Relaxed structures from a DFT study of these cases:
- an O vacancy with added 2 H near the interface of orthorhombic Hf0.5Zr0.5O2(100) on amorphous SiO2
- an O vacancy near the interface of orthorhombic Hf0.5Zr0.5O2(100) on amorphous SiO2

They can include metastable forms and reference structures, such as a clean host or a free molecule. Learned potentials proposed many of the starting structures, and made any amorphous part.

A periodic cell (H2Hf25O173Si37Zr25, charge +2), relaxed in HSE06:
262
Lattice="11.3069 0 0 0.0483 11.343 0 0 0 25.8547" pbc="T T T"
O 9.682 7.981 0.015
O 11.191 10.258 0.054
O 6.735 1.071 0.174
O 2.872 5.998 0.155
O 4.949 7.65 0.222
O 9.303 1.886 0.291
O 0.331 6.77 0.324
O 7.26 8.841 0.266
O 4.894 4.129 0.411
O 2.446 10.915 0.374
Zr 2.418 1.825 0.937
Zr 9.11 4.117 0.939
Hf 1.087 4.958 0.913
Hf 3.552 9.272 1.01
Zr 11.287 8.588 1.187
Zr 4.643 5.843 1.274
Zr 6.823 10.694 1.259
Hf 10.457 0.597 1.425
Hf 5.916 2.779 1.356
Hf 8.224 7.394 1.399
O 4.242 1.617 1.792
O 10.903 3.72 1.847
O 8.78 10.74 1.761
O 6.579 6.208 1.878
O 1.855 8.462 1.888
O 7.686 3.33 2.432
O 2.016 3.409 2.442
O 5.323 10.099 2.401
O 0.918 1.098 2.462
O 8.877 5.614 2.603
O 4.159 7.927 2.648
O 9.904 7.932 2.562
O 6.482 1.027 2.749
O 3.216 5.597 2.655
O 11.028 10.229 2.687
O 5.294 4.04 3.013
O 0.707 6.159 2.954
O 7.489 8.676 2.987
O 9.79 1.627 3.112
O 3.01 10.764 3.052
Zr 4.591 0.515 3.596
Zr 0.251 2.857 3.595
Zr 7.049 5.115 3.637
Zr 2.417 7.33 3.586
Zr 9.261 9.698 3.703
Hf 5.643 8.593 3.94
Hf 7.949 1.814 4.008
Hf 3.421 4.081 3.992
Hf 10.301 6.303 4.005
Hf 1.247 10.896 3.964
O 3.519 1.999 4.483
O 10.34 4.25 4.533
O 5.837 6.539 4.494
O 1.263 8.808 4.511
O 8.104 11.1 4.547
O 0.516 1.297 5.035
O 5.076 10.342 5.013
O 7.305 3.562 5.054
O 2.758 5.82 5.116
O 9.572 8.1 5.063
O 1.679 3.561 5.228
O 3.948 8.081 5.249
O 8.471 5.838 5.253
O 10.711 10.392 5.266
O 6.202 1.292 5.35
O 4.691 4.276 5.712
O 0.178 6.54 5.729
O 6.968 8.82 5.718
O 2.461 11.107 5.727
O 9.181 2.037 5.767
Zr 4.575 6.341 6.247
Zr 0.083 8.631 6.231
Zr 2.312 1.819 6.265
Zr 9.117 4.084 6.283
Zr 6.863 10.879 6.268
Hf 10.396 0.652 6.578
Hf 5.85 2.89 6.626
Hf 1.364 5.14 6.636
Hf 8.127 7.42 6.591
Hf 3.625 9.683 6.554
O 1.914 8.557 7.126
O 4.134 1.762 7.2
O 10.943 3.997 7.187
O 6.423 6.278 7.152
O 8.693 10.889 7.205
O 0.832 1.163 7.611
O 5.368 10.242 7.613
O 7.614 3.44 7.697
O 3.142 5.667 7.689
O 9.879 7.991 7.666
O 4.237 7.984 7.836
O 11.084 10.239 7.797
O 2 3.411 7.93
O 8.76 5.706 7.886
O 6.513 1.15 7.983
O 5.266 3.976 8.421
O 0.741 6.268 8.355
O 3.084 10.813 8.384
O 9.776 1.792 8.467
O 7.519 8.677 8.456
Zr 9.329 9.786 8.829
Zr 4.71 0.645 8.941
Zr 0.201 2.906 8.939
Zr 6.925 5.223 8.915
Zr 2.462 7.43 8.858
Hf 7.901 1.915 9.247
Hf 10.201 6.436 9.194
Hf 5.576 8.721 9.181
Hf 1.243 10.849 9.152
Hf 3.429 4.065 9.328
O 1.207 8.778 9.65
O 5.726 6.655 9.681
O 10.311 4.337 9.872
O 8.339 0.001 10.034
O 3.547 1.982 10
O 0.613 1.231 10.127
H 7.588 8.896 10.151
O 5.283 10.487 10.216
O 2.746 5.847 10.256
O 9.577 8.189 10.268
O 7.45 3.644 10.411
O 10.754 10.372 10.353
O 8.429 5.984 10.456
O 3.909 8.245 10.518
O 6.217 1.513 10.64
O 1.63 3.558 10.62
O 4.729 4.355 11.007
O 11.305 6.56 11.027
O 7.099 8.953 10.995
O 2.292 10.873 11.107
H 9.258 2.239 11.176
Zr 4.476 6.444 11.428
Zr 0.152 8.659 11.449
Zr 2.184 1.578 11.518
Zr 9.061 4.342 11.525
Hf 10.043 0.394 11.657
Zr 6.744 11.123 11.713
Hf 1.255 5.272 11.855
Hf 8.33 7.504 11.954
Hf 5.898 3.103 12.126
O 6.406 6.384 12.164
O 1.846 8.268 12.277
Hf 3.368 9.537 12.328
O 10.857 3.984 12.521
O 8.416 0.006 12.611
O 0.258 1.504 12.595
O 3.029 5.841 12.819
O 9.962 8.164 12.94
O 10.928 10.336 12.922
O 3.452 0.992 12.971
O 6.051 1.319 13.137
O 8.814 5.802 13.054
O 4.646 7.784 13.149
O 5.2 10.44 13.06
O 7.478 3.832 13.22
O 1.886 3.288 13.271
Si 0.278 2.875 13.436
O 4.511 3.446 13.543
O 7.307 8.296 13.527
Si 6.115 7.25 13.57
Si 4.773 0.528 13.8
O 0.823 5.868 13.757
Si 10.375 9.289 14.062
Si 7.813 5.149 14.198
O 2.76 9.881 14.186
Si 2.297 6.144 14.317
Si 3.16 3.52 14.394
O 6.49 6.037 14.617
O 0.373 8.773 14.814
O 11.034 2.657 14.879
O 9.228 9.589 15.147
O 2.899 4.904 15.164
O 2.573 7.462 15.178
Si 1.934 8.954 15.208
O 4.758 0.679 15.414
O 2.871 2.356 15.471
O 8.682 4.973 15.526
O 0.362 0.272 15.988
Si 11.054 1.741 16.218
Si 4.102 1.838 16.387
O 9.53 7.337 16.442
O 5.058 3.152 16.535
O 9.502 1.552 16.602
Si 9.235 8.925 16.654
O 1.835 9.564 16.713
Si 9.418 5.759 16.764
O 10.807 4.99 17.059
Si 0.575 10.482 17.166
O 0.541 2.614 17.315
O 7.488 3.045 17.322
O 7.816 9.13 17.445
O 10.494 9.645 17.389
Si 6.038 3.569 17.762
O 3.664 1.395 17.879
Si 8.689 2.142 17.867
Si 11.08 3.786 18.131
O 8.642 5.567 18.143
O 6.108 5.144 18.15
O 0.87 11.319 18.515
O 8.078 0.914 18.695
O 9.728 3.072 18.699
Si 7.084 8.9 18.911
O 5.545 2.737 19.049
Si 7.334 5.796 19.029
O 5.47 9.044 19.181
O 0.655 4.299 19.349
O 7.312 7.366 19.31
Si 4.241 1.839 19.352
O 1.259 6.871 19.684
O 7.792 9.94 19.921
Si 8.452 0.04 19.997
Si 0.319 10.921 19.984
O 4.693 0.524 20.142
O 0.565 9.348 20.062
O 10.073 11.215 20.094
O 3.282 2.651 20.389
O 7.458 5.04 20.44
Si 1.149 5.412 20.376
O 3.086 8.678 20.393
Si 1.549 8.202 20.561
Si 4.687 8.769 20.599
O 2.618 5.083 20.926
O 0.991 0.404 21.149
O 5.069 4.345 21.223
O 8.002 0.867 21.281
Si 3.556 3.893 21.426
O 5.202 7.428 21.352
Si 4.681 0.141 21.718
Si 6.572 4.593 21.71
O 0.173 5.502 21.67
O 5.039 9.913 21.693
O 1.073 7.918 22.089
O 7.204 3.231 22.278
O 3.263 0.413 22.389
Si 7.237 1.636 22.434
Si 1.69 0.624 22.567
O 5.754 1.014 22.55
O 6.494 5.747 22.848
Si 0.445 6.609 22.823
Si 5.473 7.004 22.888
O 3.349 3.652 23.023
O 1.379 2.095 23.169
O 4.094 6.678 23.657
O 10.399 6.767 23.689
O 6.187 8.198 23.749
O 1.23 10.894 23.684
O 8.085 1.382 23.798
O 1.603 6.201 23.865
Si 2.494 2.829 24.121
Si 2.825 6.927 24.649
O 3.303 1.733 24.979
O 2.659 8.454 25.164
Si 5.892 8.669 25.241
Si 7.928 1.902 25.285
Si 10.186 6.44 25.27
Si 1.136 11.087 25.262
O 1.858 3.562 25.486
O 10.673 4.79 25.524
O 5.218 10.093 25.629
O 7.442 3.403 25.654
O 0.588 1.208 25.795
O 8.643 5.895 25.84

A periodic cell (H2Hf25O173Si37Zr25, charge +1, net moment 1 μB), relaxed in HSE06:
262
Lattice="11.3069 0 0 0.0483 11.343 0 0 0 25.8547" pbc="T T T"
O 9.691 7.972 0.021
O 11.205 10.245 0.06
O 6.747 1.055 0.182
O 2.883 5.991 0.159
O 4.957 7.639 0.232
O 9.315 1.877 0.291
O 0.346 6.767 0.326
O 7.27 8.834 0.26
O 4.902 4.123 0.416
O 2.456 10.912 0.38
Hf 1.097 4.959 0.945
Zr 2.419 1.819 0.953
Zr 9.12 4.11 0.951
Hf 3.56 9.275 1.042
Zr 11.295 8.58 1.202
Zr 4.648 5.834 1.293
Zr 6.834 10.678 1.279
Hf 10.464 0.589 1.438
Hf 5.918 2.771 1.365
Hf 8.229 7.385 1.402
O 4.245 1.607 1.795
O 8.792 10.735 1.76
O 10.914 3.705 1.852
O 6.588 6.198 1.881
O 1.86 8.454 1.896
O 7.691 3.318 2.435
O 5.321 10.085 2.408
O 0.929 1.081 2.467
O 2.02 3.395 2.452
O 8.888 5.601 2.597
O 9.907 7.918 2.565
O 3.208 5.58 2.659
O 4.159 7.908 2.656
O 11.029 10.219 2.7
O 6.482 1.012 2.753
O 0.711 6.146 2.946
O 5.296 4.035 3.013
O 7.49 8.685 2.964
O 3.015 10.745 3.048
O 9.796 1.621 3.11
Zr 4.593 0.503 3.611
Zr 0.259 2.837 3.612
Zr 7.06 5.105 3.647
Zr 2.421 7.321 3.609
Zr 9.268 9.681 3.719
Hf 7.955 1.802 4.016
Hf 3.427 4.072 4.01
Hf 10.31 6.29 4.016
Hf 5.65 8.584 3.951
Hf 1.256 10.873 3.985
O 3.522 1.989 4.482
O 10.354 4.235 4.533
O 5.845 6.532 4.49
O 1.262 8.79 4.515
O 8.119 11.094 4.545
O 0.516 1.275 5.039
O 5.076 10.334 5.027
O 7.306 3.547 5.052
O 2.768 5.813 5.124
O 9.58 8.082 5.057
O 1.687 3.546 5.238
O 8.482 5.81 5.232
O 6.204 1.279 5.346
O 3.955 8.077 5.258
O 10.719 10.368 5.288
O 4.693 4.268 5.716
O 0.196 6.528 5.723
O 6.98 8.813 5.665
O 2.479 11.09 5.725
O 9.186 2.021 5.761
Zr 2.308 1.795 6.28
Zr 9.122 4.069 6.288
Zr 4.588 6.346 6.269
Zr 0.083 8.617 6.268
Zr 6.864 10.864 6.27
Hf 10.376 0.623 6.609
Hf 5.846 2.878 6.63
Hf 8.13 7.413 6.585
Hf 3.653 9.674 6.597
Hf 1.38 5.135 6.652
O 6.436 6.224 7.135
O 1.931 8.564 7.138
O 4.129 1.757 7.197
O 10.952 4.011 7.191
O 8.669 10.876 7.218
O 0.824 1.139 7.611
O 9.896 7.947 7.639
O 7.611 3.432 7.689
O 3.167 5.657 7.698
O 5.401 10.241 7.65
O 11.024 10.218 7.847
O 1.998 3.403 7.942
O 8.771 5.676 7.864
O 4.289 7.983 7.853
O 6.501 1.149 7.969
O 0.777 6.272 8.35
O 7.53 8.594 8.295
O 9.773 1.818 8.424
O 5.275 3.947 8.437
O 3.067 10.828 8.376
Zr 0.186 2.902 8.946
Zr 6.941 5.212 8.913
Zr 2.524 7.439 8.868
Zr 9.22 9.729 8.892
Zr 4.714 0.639 8.957
Hf 7.896 1.907 9.226
Hf 10.227 6.398 9.166
Hf 1.219 10.826 9.154
Hf 3.44 4.052 9.337
Hf 5.713 8.732 9.262
O 5.746 6.64 9.682
O 1.242 8.77 9.655
O 10.311 4.339 9.874
O 8.378 0.037 10.006
O 3.548 1.985 10.002
O 0.591 1.218 10.127
O 9.635 8.134 10.206
O 5.186 10.488 10.248
O 2.763 5.836 10.26
O 8.401 5.998 10.424
O 10.743 10.328 10.39
O 7.497 3.606 10.452
O 3.921 8.222 10.518
O 6.228 1.472 10.625
O 1.633 3.551 10.627
O 7.125 9.066 10.856
O 4.753 4.352 11.018
O 11.324 6.535 11.018
O 2.277 10.878 11.11
H 9.297 2.231 11.169
Zr 4.483 6.445 11.435
Zr 0.162 8.621 11.438
Zr 2.183 1.572 11.515
Zr 9.058 4.411 11.576
Hf 10.069 0.367 11.681
Zr 6.754 11.02 11.683
Hf 8.238 7.637 11.8
Hf 1.281 5.274 11.854
Hf 5.915 3.083 12.131
O 6.407 6.502 12.153
H 9.027 2.373 12.255
O 1.857 8.244 12.27
Hf 3.369 9.537 12.311
O 10.875 4.025 12.516
O 0.266 1.53 12.592
O 8.477 11.277 12.585
O 3.055 5.838 12.833
O 9.891 8.24 12.858
O 3.465 1.024 12.965
O 8.79 5.91 13.026
O 10.979 10.363 12.96
O 6.085 1.316 13.145
O 4.614 7.837 13.145
O 5.177 10.45 13.065
O 7.378 3.976 13.24
O 1.886 3.308 13.278
Si 0.274 2.901 13.429
O 7.279 8.459 13.449
Si 6.116 7.394 13.546
O 4.515 3.442 13.552
Si 4.789 0.55 13.785
O 0.839 5.879 13.756
Si 10.347 9.294 14.029
Si 7.784 5.29 14.175
O 2.707 9.891 14.158
Si 2.31 6.152 14.319
Si 3.163 3.531 14.391
O 6.5 6.217 14.625
O 0.329 8.722 14.789
O 11.031 2.688 14.876
O 9.218 9.603 15.136
O 2.907 4.913 15.174
O 2.567 7.474 15.179
Si 1.891 8.952 15.172
O 4.756 0.693 15.406
O 2.864 2.371 15.477
O 8.648 5.051 15.505
O 0.359 0.303 15.988
Si 11.051 1.772 16.21
Si 4.101 1.847 16.377
O 5.056 3.163 16.534
O 9.531 7.372 16.471
O 9.5 1.579 16.604
Si 9.224 8.959 16.645
O 1.794 9.566 16.681
Si 9.399 5.791 16.753
O 10.783 5.005 17.044
Si 0.563 10.506 17.155
O 0.533 2.64 17.316
O 7.488 3.072 17.325
O 7.799 9.16 17.436
O 10.47 9.694 17.39
Si 6.032 3.588 17.756
O 3.671 1.404 17.876
Si 8.688 2.167 17.867
Si 11.069 3.815 18.122
O 6.095 5.163 18.146
O 8.631 5.584 18.138
O 0.882 11.322 18.514
O 8.074 0.94 18.698
O 9.724 3.096 18.704
Si 7.078 8.922 18.903
O 5.544 2.757 19.048
Si 7.323 5.816 19.019
O 5.465 9.067 19.187
Si 4.244 1.851 19.347
O 0.649 4.336 19.335
O 7.303 7.387 19.3
O 1.278 6.893 19.692
O 7.797 9.957 19.913
Si 8.453 0.059 19.993
Si 0.321 10.935 19.982
O 4.702 0.54 20.141
O 0.556 9.36 20.072
O 10.076 11.241 20.084
O 3.283 2.657 20.388
O 7.446 5.061 20.432
Si 1.155 5.43 20.375
O 3.085 8.713 20.412
Si 1.55 8.224 20.574
Si 4.689 8.792 20.608
O 2.619 5.084 20.924
O 0.988 0.412 21.155
O 5.067 4.346 21.235
O 8 0.872 21.285
Si 3.553 3.894 21.434
O 5.198 7.446 21.356
Si 4.685 0.162 21.719
Si 6.573 4.605 21.708
O 0.179 5.519 21.669
O 5.054 9.936 21.698
O 1.07 7.933 22.099
O 7.219 3.246 22.267
O 3.263 0.423 22.381
Si 7.241 1.652 22.438
O 5.752 1.044 22.549
Si 1.69 0.63 22.575
O 6.497 5.761 22.842
Si 0.453 6.617 22.833
Si 5.471 7.015 22.893
O 3.341 3.651 23.028
O 1.376 2.1 23.176
O 4.097 6.677 23.659
O 10.406 6.761 23.696
O 1.24 10.894 23.689
O 8.085 1.392 23.799
O 6.181 8.209 23.753
O 1.616 6.209 23.863
Si 2.491 2.829 24.137
Si 2.834 6.929 24.664
O 3.302 1.728 24.98
O 2.672 8.455 25.174
Si 7.935 1.894 25.296
Si 10.197 6.432 25.281
Si 5.893 8.665 25.254
Si 1.147 11.08 25.272
O 1.863 3.561 25.501
O 10.686 4.787 25.539
O 5.222 10.088 25.645
O 7.447 3.393 25.662
O 0.594 1.2 25.799
O 8.651 5.885 25.838

A periodic cell (H2Hf25O173Si37Zr25), relaxed in HSE06:
262
Lattice="11.3069 0 0 0.0483 11.343 0 0 0 25.8547" pbc="T T T"
O 9.688 7.974 0.029
O 11.205 10.243 0.06
O 6.747 1.048 0.165
O 2.887 5.993 0.162
O 4.957 7.637 0.239
O 9.313 1.858 0.257
O 0.345 6.772 0.331
O 7.268 8.838 0.262
O 4.912 4.129 0.401
O 2.454 10.915 0.386
Zr 9.113 4.107 0.942
Zr 2.413 1.821 0.961
Hf 1.097 4.961 0.952
Hf 3.559 9.284 1.065
Zr 11.289 8.582 1.215
Zr 4.647 5.827 1.303
Zr 6.832 10.681 1.286
Hf 10.456 0.59 1.438
Hf 5.916 2.768 1.353
Hf 8.225 7.385 1.409
O 4.241 1.61 1.793
O 10.907 3.696 1.838
O 8.787 10.735 1.756
O 6.587 6.198 1.875
O 1.855 8.454 1.895
O 7.683 3.316 2.418
O 2.011 3.394 2.44
O 5.314 10.082 2.412
O 0.922 1.08 2.467
O 8.883 5.598 2.587
O 9.9 7.918 2.572
O 6.474 1.012 2.745
O 3.192 5.578 2.652
O 4.149 7.907 2.663
O 11.02 10.222 2.701
O 0.7 6.141 2.939
O 5.286 4.042 2.992
O 7.482 8.684 2.963
O 3.009 10.743 3.043
O 9.784 1.622 3.1
Zr 4.589 0.502 3.62
Zr 0.248 2.838 3.614
Zr 7.053 5.105 3.647
Zr 2.413 7.32 3.618
Zr 9.261 9.681 3.732
Hf 7.946 1.798 4.02
Hf 3.42 4.071 4.009
Hf 10.299 6.288 4.02
Hf 5.643 8.583 3.963
Hf 1.249 10.873 3.993
O 3.513 1.987 4.475
O 10.337 4.232 4.52
O 5.831 6.527 4.475
O 1.252 8.79 4.509
O 8.102 11.092 4.538
O 0.504 1.276 5.038
O 7.293 3.543 5.041
O 5.061 10.334 5.031
O 2.757 5.81 5.114
O 9.567 8.083 5.061
O 1.672 3.546 5.212
O 8.47 5.809 5.223
O 6.192 1.275 5.342
O 3.945 8.075 5.262
O 10.713 10.367 5.287
O 4.682 4.26 5.704
O 0.189 6.529 5.711
O 6.966 8.812 5.664
O 2.465 11.086 5.726
O 9.174 2.014 5.753
Zr 2.292 1.8 6.284
Zr 9.102 4.066 6.293
Zr 4.567 6.345 6.276
Zr 0.078 8.619 6.28
Zr 6.844 10.863 6.288
Hf 10.359 0.618 6.626
Hf 5.828 2.869 6.64
Hf 1.368 5.13 6.647
Hf 8.12 7.412 6.592
Hf 3.634 9.673 6.618
O 6.417 6.227 7.113
O 1.92 8.547 7.134
O 4.118 1.738 7.192
O 10.937 4.003 7.168
O 8.662 10.846 7.2
O 0.812 1.142 7.618
O 9.892 7.942 7.638
O 7.594 3.428 7.682
O 3.147 5.659 7.683
O 5.387 10.236 7.656
O 8.755 5.678 7.848
O 11.027 10.217 7.849
O 1.996 3.393 7.89
O 4.27 7.977 7.859
O 6.49 1.15 7.979
O 0.76 6.256 8.337
O 7.513 8.577 8.3
O 9.743 1.792 8.413
O 5.241 3.947 8.418
O 3.048 10.821 8.384
Zr 0.181 2.883 8.927
Zr 6.91 5.217 8.9
Zr 2.51 7.415 8.889
Zr 9.222 9.706 8.885
Zr 4.685 0.653 8.986
Hf 10.224 6.374 9.177
Hf 1.216 10.827 9.209
Hf 7.881 1.912 9.259
Hf 3.41 4.035 9.346
Hf 5.69 8.72 9.276
O 5.71 6.627 9.675
O 1.232 8.751 9.661
O 10.232 4.303 9.823
O 8.354 0.009 9.984
O 3.493 1.985 10.012
O 0.526 1.214 10.145
O 9.613 8.107 10.206
O 5.155 10.479 10.248
O 2.744 5.811 10.257
O 7.395 3.645 10.401
O 8.371 5.995 10.397
O 10.717 10.287 10.374
O 1.529 3.547 10.505
O 3.896 8.216 10.533
O 6.198 1.46 10.612
O 7.079 9.032 10.876
O 4.695 4.327 11.028
O 11.317 6.47 11.024
H 9.208 2.211 11.097
O 2.228 10.892 11.137
Zr 0.145 8.572 11.444
Zr 9 4.391 11.497
Zr 4.434 6.433 11.454
Hf 10.009 0.346 11.62
Zr 2.087 1.67 11.602
Zr 6.722 11.002 11.681
Hf 8.216 7.614 11.809
Hf 1.243 5.136 11.939
Hf 5.893 3.072 12.13
O 6.379 6.451 12.142
O 1.832 8.287 12.302
Hf 3.327 9.582 12.323
O 10.775 3.986 12.516
O 0.18 1.491 12.591
O 8.446 11.212 12.566
O 2.986 5.893 12.825
O 3.473 0.987 12.942
O 9.876 8.205 12.869
O 10.943 10.342 12.926
O 2.11 3.34 12.988
O 8.774 5.883 12.983
O 6.089 1.288 13.123
O 5.178 10.421 13.079
O 7.455 3.9 13.187
O 4.608 7.795 13.174
Si 10.786 2.663 13.457
O 7.274 8.379 13.48
H 9.368 2.24 13.569
O 4.636 3.462 13.611
Si 6.101 7.32 13.551
Si 4.79 0.536 13.777
O 0.782 5.861 13.785
Si 10.329 9.293 14.009
Si 7.809 5.231 14.139
O 2.709 9.884 14.201
Si 3.154 3.518 14.253
Si 2.259 6.135 14.331
O 6.507 6.118 14.606
O 0.305 8.752 14.803
O 0.111 2.761 14.906
O 2.895 4.875 15.11
O 9.198 9.604 15.119
O 2.512 7.45 15.21
Si 1.871 8.942 15.193
O 4.777 0.694 15.399
O 2.895 2.374 15.387
O 8.702 5.02 15.464
O 0.412 0.327 16.021
Si 11.222 1.845 16.215
Si 4.103 1.878 16.322
O 9.625 1.745 16.51
O 5.09 3.163 16.529
O 9.539 7.366 16.451
Si 9.218 8.953 16.618
Si 9.424 5.779 16.722
O 1.767 9.545 16.714
O 10.81 5.009 17.05
Si 0.549 10.509 17.166
O 7.525 3.051 17.332
O 0.642 2.665 17.398
O 7.789 9.142 17.408
O 10.442 9.71 17.38
O 3.65 1.449 17.831
Si 8.78 2.188 17.811
Si 6.062 3.558 17.753
Si 11.118 3.836 18.142
O 8.635 5.578 18.099
O 6.112 5.132 18.16
O 0.829 11.331 18.534
O 8.247 0.886 18.59
O 9.771 3.109 18.71
Si 7.084 8.919 18.878
O 5.572 2.711 19.039
Si 7.344 5.811 19.003
O 5.472 9.057 19.174
Si 4.229 1.855 19.308
O 7.317 7.385 19.283
O 0.668 4.373 19.366
O 1.33 6.911 19.716
O 7.792 9.978 19.872
Si 8.479 0.066 19.956
Si 0.32 10.932 20.013
O 4.63 0.52 20.1
O 0.577 9.36 20.077
O 10.078 11.198 20.215
O 3.302 2.68 20.37
O 7.479 5.081 20.431
Si 1.187 5.455 20.404
O 3.108 8.752 20.441
Si 1.58 8.244 20.597
Si 4.715 8.81 20.608
O 2.644 5.097 20.96
O 1.021 0.417 21.158
O 7.95 0.948 21.179
O 5.096 4.351 21.225
Si 3.583 3.897 21.435
O 5.21 7.463 21.361
Si 4.682 0.177 21.685
Si 6.598 4.63 21.702
O 0.195 5.55 21.682
O 5.111 9.963 21.679
O 1.091 7.959 22.12
O 7.252 3.282 22.279
O 3.279 0.401 22.398
Si 7.239 1.683 22.393
O 5.738 1.102 22.481
Si 1.708 0.63 22.585
O 6.511 5.783 22.837
Si 0.466 6.643 22.85
Si 5.476 7.029 22.899
O 3.378 3.638 23.029
O 1.401 2.105 23.176
O 4.103 6.68 23.659
O 10.414 6.783 23.704
O 1.24 10.899 23.694
O 8.064 1.375 23.76
O 6.177 8.224 23.76
O 1.626 6.22 23.873
Si 2.515 2.832 24.143
Si 2.845 6.938 24.675
O 3.314 1.728 24.989
O 2.683 8.463 25.178
Si 7.931 1.881 25.266
Si 10.198 6.438 25.288
Si 5.887 8.669 25.266
Si 1.146 11.08 25.279
O 1.872 3.566 25.497
O 10.688 4.793 25.534
O 7.452 3.383 25.636
O 5.215 10.091 25.655
O 0.594 1.202 25.798
O 8.65 5.887 25.832
